Calculated properties

Compound  System  Theory  Remark  Adsorption energy (negative if bound) [eV]
CO adsorbed on α-cristobalite SiO2(101) with 2.4 OSiMe3 and 2.4 OH per nm²  coverage 0.61 per nm², intact  HSE06-D3//r2SCAN+rVV10  not checked against measurements; one of several forms of this termination  -0.29